Calculated properties

At the transition-state theory on ωB97M-V//r2SCAN+rVV10 level, the reaction C6H15Si* + H2O → C6H16OSi + H* at a full inhibitor layer of butyl(dimethylamino)dimethylsilane (bound by SiMe2(nBu)(NMe2) + H* → SiC6H15* + C2H7N; 2.1 per nm²) on amorphous SiO<sub>2</sub> with 4.1 OH per 100 Å² of surface (1.45 nm² cell, gas at 10 Pa) (remark: r2SCAN+rVV10 missed its lab check on layers' densities and losses; one patch of a glass that a learned potential made; the slab has a lower form) shows an Arrhenius-form activation energy for release of the gaseous product from the surface at 250 °C of 1.03 eV and a log10 of the rate coefficient for desorption of the gaseous product in s⁻¹ at 250 °C of 8.9.